When a Ga atom (bonded to 4 O at 1.82 to 1.89 Å) (the lower in coupling of 2 such) in a-InGaZnO₄ at a low density of 5.24 g/cm³ (defect-free, quenched sample 4) is calculated with LAK on r2SCAN geometries (remark: such values missed their lab check; a learned potential made the glass), the ⁷¹Ga QCC (C_Q) is 12.5 MHz.